{"compound": "Pr-doped polar orthorhombic ZrO₂ (Pca2₁) with Pr on 6.25% of cation sites and charge-compensating vacancies on 1.56% of O sites", "system": "zero stress, single Zr₃₀Pr₂O₆₃ SQS, single domain, axis 1 ∥ long axis, axis 3 ∥ P (fluorite reference)", "method": "r2SCAN+rVV10", "remark": "not checked against measurements", "33 component of the piezoelectric stress tensor e [C m⁻²]": -1.74, "31 component of the piezoelectric stress tensor e [C m⁻²]": -1.58, "32 component of the piezoelectric stress tensor e [C m⁻²]": -1.95, "15 component of the piezoelectric stress tensor e [C m⁻²]": -0.26, "24 component of the piezoelectric stress tensor e [C m⁻²]": 0.69}
{"compound": "La-doped wurtzite AlN with La on 8.33% of cation sites", "system": "(0001) film, ε_xx = ε_yy = +1%, single SQS cell (Al₄₄La₄N₄₈), single ferroelectric domain", "method": "DFT-LDA", "remark": "not checked against measurements", "33 component of the piezoelectric stress tensor e [C m⁻²]": 1.89, "31 component of the piezoelectric stress tensor e [C m⁻²]": -0.61, "15 component of the piezoelectric stress tensor e [C m⁻²]": -0.42, "piezoelectric stress constant e31,f of a clamped thin film [C m⁻²]": -1.31}
{"compound": "Lu-doped wurtzite AlN with Lu on 33.3% of cation sites", "system": "zero pressure, one Al₃₂Lu₁₆N₄₈ SQS, single-domain state", "method": "r2SCAN meta-GGA", "remark": "not checked against measurements", "33 component of the piezoelectric stress tensor e [C m⁻²]": 2.09, "31 component of the piezoelectric stress tensor e [C m⁻²]": -0.71, "15 component of the piezoelectric stress tensor e [C m⁻²]": -0.29, "piezoelectric stress constant e31,f of a clamped thin film [C m⁻²]": -1.85}
{"compound": "Sc-doped wurtzite GaN with Sc on 25% of cation sites", "system": "(0001) film, ε_xx = ε_yy = +1%, single SQS cell (Ga₃₆Sc₁₂N₄₈), single ferroelectric domain", "method": "DFT-LDA", "remark": "not checked against measurements", "33 component of the piezoelectric stress tensor e [C m⁻²]": 1.89, "31 component of the piezoelectric stress tensor e [C m⁻²]": -0.50, "15 component of the piezoelectric stress tensor e [C m⁻²]": -0.24, "piezoelectric stress constant e31,f of a clamped thin film [C m⁻²]": -1.42}
{"compound": "wurtzite ZnO with 25% Mg on the cation sublattice, the Mg atoms occupying only every other basal plane", "system": "variable-cell relaxation to zero stress, Zn₃₆Mg₁₂O₄₈ supercell, single-domain state", "method": "DFT-LDA", "remark": "not checked against measurements", "33 component of the piezoelectric stress tensor e [C m⁻²]": 1.41, "31 component of the piezoelectric stress tensor e [C m⁻²]": -0.66, "15 component of the piezoelectric stress tensor e [C m⁻²]": -0.51, "piezoelectric stress constant e31,f of a clamped thin film [C m⁻²]": -1.43}
{"compound": "polar orthorhombic (Pca21) ZrO2", "system": "(111) film at +2% biaxial strain, single domain, axis 1 the long one and 3 along the polarization as counted from fluorite", "method": "r2SCAN meta-GGA", "remark": "not checked against measurements", "33 component of the piezoelectric stress tensor e [C m⁻²]": -1.57, "31 component of the piezoelectric stress tensor e [C m⁻²]": -3.05, "32 component of the piezoelectric stress tensor e [C m⁻²]": -2.22, "15 component of the piezoelectric stress tensor e [C m⁻²]": -0.49, "24 component of the piezoelectric stress tensor e [C m⁻²]": 0.75}
{"compound": "Y-doped wurtzite AlN with Y on 8.33% of cation sites", "system": "(0001) film, ε_xx = ε_yy = +1%, single SQS cell (Al₄₄Y₄N₄₈), single ferroelectric domain", "method": "DFT-LDA", "remark": "not checked against measurements", "33 component of the piezoelectric stress tensor e [C m⁻²]": 2.08, "31 component of the piezoelectric stress tensor e [C m⁻²]": -0.68, "15 component of the piezoelectric stress tensor e [C m⁻²]": -0.31, "piezoelectric stress constant e31,f of a clamped thin film [C m⁻²]": -1.52}
{"compound": "Lu-doped wurtzite AlN with Lu on 33.3% of cation sites", "system": "(0001) film, ε_xx = ε_yy = -1%, single SQS cell (Al₃₂Lu₁₆N₄₈), single ferroelectric domain", "method": "DFT (PBEsol)", "remark": "not checked against measurements", "33 component of the piezoelectric stress tensor e [C m⁻²]": 1.94, "31 component of the piezoelectric stress tensor e [C m⁻²]": -0.74, "15 component of the piezoelectric stress tensor e [C m⁻²]": -0.39, "piezoelectric stress constant e31,f of a clamped thin film [C m⁻²]": -1.83}
{"compound": "polar orthorhombic (Pca21) HfO2 with La on 6.25% of the cation sites and Ta on 6.25% of the cation sites", "system": "(001) film at +2% biaxial strain, one quasi-random Hf28La2Ta2O64 cell, single domain, axis 1 the long one and 3 along the polarization as counted from fluorite", "method": "r2SCAN+rVV10", "remark": "not checked against measurements", "33 component of the piezoelectric stress tensor e [C m⁻²]": -2.34, "31 component of the piezoelectric stress tensor e [C m⁻²]": -3.65, "32 component of the piezoelectric stress tensor e [C m⁻²]": -2.07, "15 component of the piezoelectric stress tensor e [C m⁻²]": -0.66, "24 component of the piezoelectric stress tensor e [C m⁻²]": 0.36}
{"compound": "wurtzite AlN with Zn on 16.7% of the cation sites and V on 8.33% of the cation sites", "system": "stress-free, one quasi-random Al36Zn8V4N48 cell, single domain", "method": "r2SCAN+rVV10", "remark": "not checked against measurements; the gap is narrow, which makes responses unsure", "33 component of the piezoelectric stress tensor e [C m⁻²]": 1.39, "31 component of the piezoelectric stress tensor e [C m⁻²]": -0.48, "15 component of the piezoelectric stress tensor e [C m⁻²]": -0.23, "piezoelectric stress constant e31,f of a clamped thin film [C m⁻²]": -0.93}
{"compound": "o-ZrO₂:Ce (Pca2₁, 6.25% of cations) with the dopants filling successive neighbouring cation planes stacked along [010]", "system": "fully relaxed Zr₃₀Ce₂O₆₄ supercell, single-domain, x_1 along the long axis and x_3 along P, with P referenced to fluorite", "method": "HSE06 hybrid DFT", "remark": "not checked against measurements", "33 component of the piezoelectric stress tensor e [C m⁻²]": -1.56, "31 component of the piezoelectric stress tensor e [C m⁻²]": -2.01, "32 component of the piezoelectric stress tensor e [C m⁻²]": -1.85, "15 component of the piezoelectric stress tensor e [C m⁻²]": -0.30, "24 component of the piezoelectric stress tensor e [C m⁻²]": 0.64}
{"compound": "B-doped wurtzite Al₀.₆₇Sc₀.₃₃N with B on 16.7% of cation sites", "system": "(0001) film, ε_xx = ε_yy = +1%, single SQS cell (Al₂₄Sc₁₆B₈N₄₈), single ferroelectric domain", "method": "r2SCAN+rVV10", "remark": "not checked against measurements", "33 component of the piezoelectric stress tensor e [C m⁻²]": 2.66, "31 component of the piezoelectric stress tensor e [C m⁻²]": -0.53, "15 component of the piezoelectric stress tensor e [C m⁻²]": -0.24, "piezoelectric stress constant e31,f of a clamped thin film [C m⁻²]": -2.23}
{"compound": "wurtzite AlN with Zn on 16.7% of the cation sites and Si on 16.7% of the cation sites", "system": "(0001) film at +1% biaxial strain, one quasi-random Al32Zn8Si8N48 cell, single domain", "method": "r2SCAN+rVV10", "remark": "not checked against measurements", "33 component of the piezoelectric stress tensor e [C m⁻²]": 1.37, "31 component of the piezoelectric stress tensor e [C m⁻²]": -0.45, "15 component of the piezoelectric stress tensor e [C m⁻²]": -0.25, "piezoelectric stress constant e31,f of a clamped thin film [C m⁻²]": -0.84}
{"compound": "wurtzite GaN with Mg on 8.33% of the cation sites and Zr on 8.33% of the cation sites", "system": "(0001) film at -2% biaxial strain, one quasi-random Ga40Mg4Zr4N48 cell, single domain", "method": "r2SCAN meta-GGA", "remark": "not checked against measurements", "33 component of the piezoelectric stress tensor e [C m⁻²]": 0.85, "31 component of the piezoelectric stress tensor e [C m⁻²]": -0.64, "15 component of the piezoelectric stress tensor e [C m⁻²]": -0.41, "piezoelectric stress constant e31,f of a clamped thin film [C m⁻²]": -0.90}
{"compound": "polar Pca2₁ ZrO₂ with cation-site fractions of 3.12% Ba and 6.25% Ta", "system": "zero stress, single Zr₂₉Ta₂BaO₆₄ SQS, single domain, axis 1 ∥ long axis, axis 3 ∥ P (fluorite reference)", "method": "DFT-LDA", "remark": "not checked against measurements", "33 component of the piezoelectric stress tensor e [C m⁻²]": -1.87, "31 component of the piezoelectric stress tensor e [C m⁻²]": -1.45, "32 component of the piezoelectric stress tensor e [C m⁻²]": -1.75, "15 component of the piezoelectric stress tensor e [C m⁻²]": -0.16, "24 component of the piezoelectric stress tensor e [C m⁻²]": 0.84}
{"compound": "polar orthorhombic (Pca21) ZrO2 with Ba on 6.25% of the cation sites and compensating vacancies on 3.12% of the O sites", "system": "(111) film at -2% biaxial strain, one quasi-random Zr30Ba2O62 cell, single domain, axis 1 the long one and 3 along the polarization as counted from fluorite", "method": "DFT (PBEsol)", "remark": "not checked against measurements", "33 component of the piezoelectric stress tensor e [C m⁻²]": -2.93, "31 component of the piezoelectric stress tensor e [C m⁻²]": -1.23, "32 component of the piezoelectric stress tensor e [C m⁻²]": -3.15, "15 component of the piezoelectric stress tensor e [C m⁻²]": -0.27, "24 component of the piezoelectric stress tensor e [C m⁻²]": 0.61}
{"compound": "Ba-doped polar orthorhombic HfO₂ (Pca2₁) with Ba on 6.25% of cation sites and charge-compensating vacancies on 3.12% of O sites", "system": "single-domain (001) epitaxial film at 0% in-plane biaxial strain, single Hf₃₀Ba₂O₆₂ SQS, 1 ∥ long axis, 3 ∥ polarization defined relative to the fluorite phase", "method": "r2SCAN+rVV10", "remark": "not checked against measurements", "33 component of the piezoelectric stress tensor e [C m⁻²]": -1.48, "31 component of the piezoelectric stress tensor e [C m⁻²]": -1.58, "32 component of the piezoelectric stress tensor e [C m⁻²]": -1.79, "15 component of the piezoelectric stress tensor e [C m⁻²]": -0.32, "24 component of the piezoelectric stress tensor e [C m⁻²]": 0.44}
{"compound": "wurtzite GaN with Sc on 29.2% of the cation sites", "system": "stress-free, one quasi-random Ga34Sc14N48 cell, single domain", "method": "HSE06 hybrid DFT", "remark": "not checked against measurements", "33 component of the piezoelectric stress tensor e [C m⁻²]": 1.51, "31 component of the piezoelectric stress tensor e [C m⁻²]": -0.50, "15 component of the piezoelectric stress tensor e [C m⁻²]": -0.25, "piezoelectric stress constant e31,f of a clamped thin film [C m⁻²]": -1.19}
{"compound": "wurtzite GaN with Mg on 12.5% of the cation sites and Mo on 4.17% of the cation sites", "system": "stress-free, one quasi-random Ga40Mg6Mo2N48 cell, single domain", "method": "DFT (PBEsol)", "remark": "not checked against measurements", "33 component of the piezoelectric stress tensor e [C m⁻²]": 0.96, "31 component of the piezoelectric stress tensor e [C m⁻²]": -0.42, "15 component of the piezoelectric stress tensor e [C m⁻²]": -0.25, "piezoelectric stress constant e31,f of a clamped thin film [C m⁻²]": -0.71}
{"compound": "Mg-doped polar orthorhombic HfO₂ (Pca2₁) with Mg on 9.38% of cation sites and charge-compensating vacancies on 4.69% of O sites", "system": "zero stress, single Hf₂₉Mg₃O₆₁ SQS, single domain, axis 1 ∥ long axis, axis 3 ∥ P (fluorite reference)", "method": "DFT (PBEsol)", "remark": "not checked against measurements; functionals disagree widely", "33 component of the piezoelectric stress tensor e [C m⁻²]": -0.90}
{"compound": "wurtzite AlN with 12.5% Zn and 12.5% Ti on the cation sublattice", "system": "zero pressure, one Al₃₆Zn₆Ti₆N₄₈ SQS, single-domain state", "method": "HSE06 hybrid DFT", "remark": "not checked against measurements", "33 component of the piezoelectric stress tensor e [C m⁻²]": 1.71, "31 component of the piezoelectric stress tensor e [C m⁻²]": -0.57, "15 component of the piezoelectric stress tensor e [C m⁻²]": -0.24, "piezoelectric stress constant e31,f of a clamped thin film [C m⁻²]": -1.25}
{"compound": "Ca-doped polar orthorhombic Hf₀.₅Zr₀.₅O₂ (Pca2₁) with Ca on 3.12% of cation sites and charge-compensating vacancies on 1.56% of O sites", "system": "zero stress, single Zr₁₆Hf₁₅CaO₆₃ SQS, single domain, axis 1 ∥ long axis, axis 3 ∥ P (fluorite reference)", "method": "DFT (PBEsol)", "remark": "not checked against measurements", "33 component of the piezoelectric stress tensor e [C m⁻²]": -1.28, "31 component of the piezoelectric stress tensor e [C m⁻²]": -1.24, "32 component of the piezoelectric stress tensor e [C m⁻²]": -1.53, "15 component of the piezoelectric stress tensor e [C m⁻²]": -0.19, "24 component of the piezoelectric stress tensor e [C m⁻²]": 0.68}
{"compound": "Ba-doped polar orthorhombic Hf₀.₅Zr₀.₅O₂ (Pca2₁) with Ba on 3.12% of cation sites and charge-compensating vacancies on 1.56% of O sites", "system": "single-domain (001) epitaxial film at -3% in-plane biaxial strain, single Zr₁₆Hf₁₅BaO₆₃ SQS, 1 ∥ long axis, 3 ∥ polarization defined relative to the fluorite phase", "method": "r2SCAN meta-GGA", "remark": "not checked against measurements; functionals disagree widely", "33 component of the piezoelectric stress tensor e [C m⁻²]": -0.43}
{"compound": "o-Hf₀.₂₅Zr₀.₇₅O₂ (Pca2₁, polar) with 4.69% of O sites vacant and uncompensated", "system": "zero stress, single Zr₂₄Hf₈O₆₁ SQS, single domain, axis 1 ∥ long axis, axis 3 ∥ P (fluorite reference)", "method": "r2SCAN meta-GGA", "remark": "not checked against measurements", "33 component of the piezoelectric stress tensor e [C m⁻²]": -1.93, "31 component of the piezoelectric stress tensor e [C m⁻²]": -1.58, "32 component of the piezoelectric stress tensor e [C m⁻²]": -1.67, "15 component of the piezoelectric stress tensor e [C m⁻²]": -0.25, "24 component of the piezoelectric stress tensor e [C m⁻²]": 0.68}
{"compound": "polar o-HfO₂ with 12.5% of the cations replaced by Ti", "system": "single-domain (001) epitaxial film at 0% in-plane biaxial strain, single Hf₂₈Ti₄O₆₄ SQS, 1 ∥ long axis, 3 ∥ polarization defined relative to the fluorite phase", "method": "r2SCAN meta-GGA", "remark": "not checked against measurements", "33 component of the piezoelectric stress tensor e [C m⁻²]": -2.12, "31 component of the piezoelectric stress tensor e [C m⁻²]": -4.03, "32 component of the piezoelectric stress tensor e [C m⁻²]": -2.50, "15 component of the piezoelectric stress tensor e [C m⁻²]": -0.61, "24 component of the piezoelectric stress tensor e [C m⁻²]": 0.56}
{"compound": "Ga-doped wurtzite Al₀.₈₃Sc₀.₁₇N with Ga on 50% of cation sites", "system": "zero pressure, one Ga₂₄Al₁₆Sc₈N₄₈ SQS, single-domain state", "method": "DFT (PBEsol)", "remark": "not checked against measurements", "33 component of the piezoelectric stress tensor e [C m⁻²]": 1.42, "31 component of the piezoelectric stress tensor e [C m⁻²]": -0.57, "15 component of the piezoelectric stress tensor e [C m⁻²]": -0.31, "piezoelectric stress constant e31,f of a clamped thin film [C m⁻²]": -1.13}
{"compound": "polar Pca2₁ Hf₀.₅Zr₀.₅O₂ with cation-site fractions of 3.12% In and 3.12% Ta", "system": "zero stress, single Hf₁₅Zr₁₅InTaO₆₄ SQS, single domain, axis 1 ∥ long axis, axis 3 ∥ P (fluorite reference)", "method": "r2SCAN+rVV10", "remark": "not checked against measurements", "33 component of the piezoelectric stress tensor e [C m⁻²]": -1.53, "31 component of the piezoelectric stress tensor e [C m⁻²]": -1.77, "32 component of the piezoelectric stress tensor e [C m⁻²]": -1.65, "15 component of the piezoelectric stress tensor e [C m⁻²]": -0.26, "24 component of the piezoelectric stress tensor e [C m⁻²]": 0.67}
{"compound": "polar Pca2₁ ZrO₂ with cation-site fractions of 6.25% Y and 6.25% Nb", "system": "zero stress, single Zr₂₈Y₂Nb₂O₆₄ SQS, single domain, axis 1 ∥ long axis, axis 3 ∥ P (fluorite reference)", "method": "r2SCAN meta-GGA", "remark": "not checked against measurements", "33 component of the piezoelectric stress tensor e [C m⁻²]": -1.59, "31 component of the piezoelectric stress tensor e [C m⁻²]": -2.21, "32 component of the piezoelectric stress tensor e [C m⁻²]": -2.00, "15 component of the piezoelectric stress tensor e [C m⁻²]": -0.33, "24 component of the piezoelectric stress tensor e [C m⁻²]": 0.80}
{"compound": "polar o-Hf₀.₅Zr₀.₅O₂ with 6.25% of the cations replaced by Ti", "system": "single-domain (111) epitaxial film at +2% in-plane biaxial strain, single Hf₁₅Zr₁₅Ti₂O₆₄ SQS, 1 ∥ long axis, 3 ∥ polarization defined relative to the fluorite phase", "method": "DFT-LDA", "remark": "not checked against measurements", "33 component of the piezoelectric stress tensor e [C m⁻²]": -1.96, "31 component of the piezoelectric stress tensor e [C m⁻²]": -2.87, "32 component of the piezoelectric stress tensor e [C m⁻²]": -2.23, "15 component of the piezoelectric stress tensor e [C m⁻²]": -0.54, "24 component of the piezoelectric stress tensor e [C m⁻²]": 0.70}
{"compound": "B-doped wurtzite AlN with B on 4.17% of cation sites", "system": "(0001) film, ε_xx = ε_yy = +2%, single SQS cell (Al₄₆B₂N₄₈), single ferroelectric domain", "method": "DFT-LDA", "remark": "not checked against measurements", "33 component of the piezoelectric stress tensor e [C m⁻²]": 2.07, "31 component of the piezoelectric stress tensor e [C m⁻²]": -0.55, "15 component of the piezoelectric stress tensor e [C m⁻²]": -0.19, "piezoelectric stress constant e31,f of a clamped thin film [C m⁻²]": -1.28}
{"compound": "wurtzite GaN with 4.17% Mg and 4.17% Ti on the cation sublattice", "system": "zero pressure, one Ga₄₄Mg₂Ti₂N₄₈ SQS, single-domain state", "method": "r2SCAN meta-GGA", "remark": "not checked against measurements", "33 component of the piezoelectric stress tensor e [C m⁻²]": 0.79, "31 component of the piezoelectric stress tensor e [C m⁻²]": -0.39, "15 component of the piezoelectric stress tensor e [C m⁻²]": -0.26, "piezoelectric stress constant e31,f of a clamped thin film [C m⁻²]": -0.60}
{"compound": "La-doped wurtzite Ga₀.₇₅Sc₀.₂₅N with La on 4.17% of cation sites", "system": "zero pressure, one Ga₃₄Sc₁₂La₂N₄₈ SQS, single-domain state", "method": "r2SCAN+rVV10", "remark": "not checked against measurements", "33 component of the piezoelectric stress tensor e [C m⁻²]": 1.64, "31 component of the piezoelectric stress tensor e [C m⁻²]": -0.53, "15 component of the piezoelectric stress tensor e [C m⁻²]": -0.34, "piezoelectric stress constant e31,f of a clamped thin film [C m⁻²]": -1.31}